Computed values

1. FeB [Pnma], (001) surface, 5.9 Å film: PBEsol net magnetic moment μ 0.88 μB per atom
2. Co1 Fe1 Ni1, thin (010)-oriented layer, thickness ≈ 9 Å, indices referred to the ordered cell, Mn substituted for the outermost Fe: PBEsol net magnetic moment μ 1.73 μB per atom
3. Fe1 Ni2 Pt1(1 1 0) slab [Pmmm, orthorhombic], 8.4 Å thick: LDA net magnetic moment μ 1.11 μB per atom
4. Mn2PtNi9 [Cmmm]: PBEsol net magnetic moment μ 0.94 μB per atom
5. L21 Co2MnSi(1 1 0) slab, 5.9 Å thick: PBEsol net magnetic moment μ 1.05 μB per atom
6. L11 NiCu(11-20) slab [R-3m, rhombohedral], 6.3 Å thick: PBE net magnetic moment μ 0.21 μB per atom
7. La2MnGa6 [Fm-3m]: PW91 net magnetic moment μ 0.30 μB per atom
8. Co [Fm-3m], (001) surface, 6.9 Å film: PBEsol net magnetic moment μ 1.70 μB per atom
9. Cr2SbTe [P-6m2], (11-20) surface, 4.0 Å film: LDA net magnetic moment μ 1.65 μB per atom
10. iron monoaluminide(1 1 0) slab [Pm-3m, cubic], 6.1 Å thick: PBE net magnetic moment μ 0.85 μB per atom
11. Co1 Cr1 Si2(1 0 0) slab [P2_1, monoclinic], 9.1 Å thick: PBE net magnetic moment μ 0.24 μB per atom
12. MnP-type FeP [Pnma]: AM05 (remark: not the ground state) net magnetic moment μ 0.16 μB per atom
13. CoTiO3 [R-3]: LDA net magnetic moment μ 0.60 μB per atom
14. NiAs-type manganese antimonide [P6_3/mmc, hexagonal]: PBE net magnetic moment μ 1.60 μB per atom; vs expt.: saturation moment per atom = 1.75 μB (NiAs type, extrapolated to 0 K)
15. Co2 Ni1 Pd1 [R-3m, rhombohedral]: PBEsol net magnetic moment μ 1.05 μB per atom
16. B2 Co1 Mn1(1 0 0) slab [Pmn2_1, orthorhombic], 6.0 Å thick: PBE net magnetic moment μ 0.53 μB per atom
17. Ce1 Ru2 Si2 [I4/mmm, tetragonal]: PBEsol net magnetic moment μ 0.00 μB per atom
18. As2 Ca1 Co2(1 0 0) slab [I4/mmm, tetragonal], 8.0 Å thick: LDA net magnetic moment μ 0.00 μB per atom
19. Fe3 Ge2 W3 [Pmmm, orthorhombic]: PBEsol net magnetic moment μ 0.72 μB per atom
20. Fe1 Mn1 P2 Te6 [R3, rhombohedral], freestanding sheet, 1-layer slab: r2SCAN+rVV10 (remark: doubtful) net magnetic moment μ 0.29 μB per atom
21. Co1 Fe1, thin (110)-oriented layer, about 8 Å thick, with aluminum in place of the outermost iron: PBE net magnetic moment μ 1.30 μB per atom
22. Co1 Fe2 Ni1(1 1 0) slab [Pmmm, orthorhombic], 4.1 Å thick: PBEsol net magnetic moment μ 2.06 μB per atom
23. Fe1 Ni1(1 0 0) slab [Pmmn, orthorhombic], 7.5 Å thick: LDA net magnetic moment μ 1.62 μB per atom
24. Mo1 S3 Te1 V1 [Pm, monoclinic], freestanding sheet, 2-layer slab: r2SCAN net magnetic moment μ 0.14 μB per atom